- Ta4N5 (I4/m), hydrogen trapped by the tantalum vacancy: RPBE on rescaled r2SCAN geometries (remark: not checked against measurements) log10 of the vacancy-to-host-atom ratio at which half of the hydrogen is trapped at 100 °C -15.6, log10 of the vacancy-to-host-atom ratio at which half of the hydrogen is trapped at 400 °C -8.9, log10 of the vacancy-to-host-atom ratio at which half of the hydrogen is trapped at 800 °C -5.8
- NiSi2 (Fm-3m), hydrogen trapped by the nickel vacancy: r2SCAN+rVV10 on rescaled r2SCAN geometries (remark: not checked against measurements) log10 of the vacancy-to-host-atom ratio at which half of the hydrogen is trapped at 100 °C -10.4, log10 of the vacancy-to-host-atom ratio at which half of the hydrogen is trapped at 400 °C -6.4, log10 of the vacancy-to-host-atom ratio at which half of the hydrogen is trapped at 800 °C -4.2
- TiTaN2 (I41/amd), hydrogen trapped by the nitrogen vacancy: RPBE on rescaled r2SCAN geometries (remark: not checked against measurements; the real crystal is probably full of vacancies, unlike this ideal one) log10 of the vacancy-to-host-atom ratio at which half of the hydrogen is trapped at 100 °C -33.9, log10 of the vacancy-to-host-atom ratio at which half of the hydrogen is trapped at 400 °C -18.9, log10 of the vacancy-to-host-atom ratio at which half of the hydrogen is trapped at 800 °C -12.0